First-principles data

SrRu2As2 (I4/mmm) / r2SCAN / lowest zone-center optical phonon frequency (negative if imaginary): 92.79 cm⁻¹